Calculated properties

Compound	Symmetry	Theory	Lowest zone-center optical phonon frequency (negative if imaginary) [cm^-1]
Ag2Al2La	I4/mmm, No. 139	r2SCAN meta-GGA	62.63